Simulation summary

Calculations on Na<sub>Zn</sub> in zinc oxide (charge -1, atom: O with 3 Zn at 1.91 to 1.92 Å and 1 Na at 2.18 Å, 2.2 Å from the defect) with PBEsol ΔSCF on r2SCAN geometries (remark: such values missed their lab check) yield a change in oxygen 1s binding energy from its perfect-crystal value of -1.05 eV.
With TASK, we obtain for hydrogen at an interstitial site near the interface of nitrided SiO<sub>2</sub> with the polar basal faces of 4H-SiC (1.9 Å into the amorphous SiO2 from interface 1, the Si face, (0001), of 4H-SiC against nitrided SiO2, bonded to 1 N at charge +1, bonded to 1 Si at charge -1) (remark: one site in one model; one charge is only metastable; the same calculation in HSE06 missed its lab check) a +1/0 CTL referenced to the 4H-SiC VBM of 3.40 eV.
With rev-vdW-DF2, we obtain for the reaction Rh(C2H4)(Cp)* → Rh(C2H4)* + (Cp)* on Al/Rh-terminated RhAl(110) (remark: this method missed its lab check) a forward activation barrier from the adsorbed reactant of 0.41 eV.
With ωB97M-V//r2SCAN+rVV10, we obtain for WF<sub>6</sub> adsorbed on hydroxylated α-cristobalite SiO<sub>2</sub>(101) with 4.9 single Si–OH groups per nm² (coverage 0.61 per nm², intact) (remark: the same calculation in r2SCAN+rVV10 missed its lab check) an adsorption energy (negative if bound) of -0.35 eV.
With HSE06, we obtain for Au on Si's site next to interstitial H in diamond cubic Si (Fd-3m) (charge +1, spin 1/2, about C1 symmetry, nucleus: Si with 3 Si at 2.33 to 2.36 Å and 1 Au at 2.49 Å, with the most spin) an integrated spin magnetization in the atom's Voronoi volume of 0.258 electrons, a s-orbital spin population in the atom's PAW sphere of 0.013 electrons and a PAW-sphere p spin population of the atom of 0.104 electrons.
With DD-PBE0, we obtain for a single N-for-O substitution in amorphous-phase InGaZnO<sub>4</sub> (at an O site originally bonded to Zn at 1.91 Å, In at 2.16 Å, In at 2.16 Å, In at 2.29 Å) (remark: a learned potential made the glass; not checked against measurements, and a related check on crystals missed; one site in one model) a (+/−) thermodynamic transition level below the conduction band edge of 1.58 eV and a (+/−) thermodynamic transition level above the valence band edge of 1.85 eV.
Calculations on a neutral Ar atom interacting with a neutral In atom in vacuum (lowest electronic state found, positive if the In end is positive) with scalar-relativistic r2SCAN yield a dipole moment at a separation of 0.6 Å of -3.22 D, a dipole moment at a separation of 0.7 Å of -0.94 D, a dipole moment at a separation of 0.8 Å of -0.86 D, a dipole moment at a separation of 0.9 Å of -1.50 D, a dipole moment at a separation of 1 Å of -2.35 D and a dipole moment at a separation of 1.1 Å of -3.20 D.
With PBEsol, we obtain for Zn<sub>i</sub> in cubic indium oxide (in the lowest form on its migration path) (remark: not checked against measurements) a minimum principal component of the elastic dipole tensor, charge state +2, Fermi level at the valence band maximum (positive for expansion) of 7.4 eV, an intermediate principal value of the force dipole tensor (elastic dipole, positive for dilation of the crystal) in the +2 charge state, E<sub>F</sub> at the valence band top of 7.4 eV and a largest elastic dipole eigenvalue at charge +2, Fermi energy at the valence-band maximum (positive if the lattice expands) of 11.3 eV.
With PBEsol + SOC + Boltzmann transport, we obtain for annealed fcc Ir(111) surface with 7.8 randomly deposited O atoms per nm² (mean of 2 samples, 102 Å² surface cell) (remark: the same calculation in r2SCAN missed its lab check) a degree of diffuse electron scattering, 1 - p (0 when purely specular) of 0.925 and a one surface's contribution to (ρ − ρ<sub>0</sub>)d in a thick film of 5.77 μΩ cm nm.
With RPBE//rev-vdW-DF2, we obtain for CH<sub>3</sub>CH(CH<sub>2</sub>)CH<sub>3</sub> transfer from adsorbed Al(CH<sub>3</sub>CH(CH<sub>2</sub>)CH<sub>3</sub>)Cl to the Al/Ir-terminated IrAl(110) surface leaving adsorbed AlCl a forward activation barrier from the adsorbed reactant of 0.87 eV.
Calculations on sphalerite-type AlN with Lu occupying 50% of the cation sublattice (stress-free, one quasi-random Al24Lu24N48 cell) with r2SCAN+rVV10 (remark: not checked against measurements) yield a lattice constant a of 4.725 angstrom.
Calculations on Ru<sub>i</sub> in boron nitride (#216) with HSE06 (remark: a lower state may be missing; not converged with the cell's size; less sure for a partly filled d or f shell; a charge may not be stable; the host's gap may be too narrow; this method missed its lab check) yield a (+/0) thermodynamic transition level above the valence band edge of 3.67 eV and a donor ionization energy (+/0) of 2.12 eV.
With ωB97M-V/C-PCM//B3LYP-D4, we obtain for Ge–H bond cleavage in the germanium cluster model GeH(GeH<sub>3</sub>)<sub>2</sub>-H by OH⁻ in aqueous solution (4 further explicit waters, etchant at 1 mol/L, direct path with no adduct) (remark: this method missed its lab check; the change with temperature is unreliable; ωB97M-V's barriers for Ge and SiGe are far above those from measured etch rates) a log10 of the per-bond transition state theory rate in s⁻¹ at 80 °C in 1 M etchant of -7.3.
With a collision-limit estimate on PBE0-D3(BJ), we obtain for the gas-phase reaction YCp2(NMe2) → YCp2 + NMe2 (remark: not checked against measurements) a maximum possible log10 k∞ at 200 °C, k∞ in s⁻¹ of -16.9, a maximum possible log10 k∞ at 300 °C, k∞ in s⁻¹ of -10.4 and a maximum possible log10 k∞ at 400 °C, k∞ in s⁻¹ of -5.9.
With RPBE//rev-vdW-DF2, we obtain for an adlayer of C<sub>2</sub>H<sub>5</sub> on the Al termination of Al<sub>3</sub>Ta(110) (1.4 nm² cell) (remark: not checked against measurements; the surface itself rearranges; at best metastable in rev-vdW-DF2; may be far too high, as forms that rebuild the surface were set aside) a mean formation energy per adsorbate at 9.3 per nm², against CH<sub>4</sub>(g) and H<sub>2</sub>(g) of 2.84 eV.
With r2SCAN+rVV10//rev-vdW-DF2, we obtain for an adlayer of acac on Co/Si-terminated CoSi2(110) (1.62 nm² cell, acac: acetylacetonate) (remark: not checked against measurements) an average formation energy per adsorbate at a coverage of 0.6 nm⁻², relative to gas-phase CH<sub>4</sub>, H<sub>2</sub>O and H<sub>2</sub> of 4.06 eV, an average formation energy per adsorbate at a coverage of 1.2 nm⁻², relative to gas-phase CH<sub>4</sub>, H<sub>2</sub>O and H<sub>2</sub> of 4.00 eV, an average formation energy per adsorbate at a coverage of 1.9 nm⁻², relative to gas-phase CH<sub>4</sub>, H<sub>2</sub>O and H<sub>2</sub> of 4.06 eV, an average formation energy per adsorbate at a coverage of 2.5 nm⁻², relative to gas-phase CH<sub>4</sub>, H<sub>2</sub>O and H<sub>2</sub> of 4.20 eV, an average formation energy per adsorbate at a coverage of 3.1 nm⁻², relative to gas-phase CH<sub>4</sub>, H<sub>2</sub>O and H<sub>2</sub> of 4.60 eV and an average formation energy per adsorbate at a coverage of 3.7 nm⁻², relative to gas-phase CH<sub>4</sub>, H<sub>2</sub>O and H<sub>2</sub> of 4.88 eV.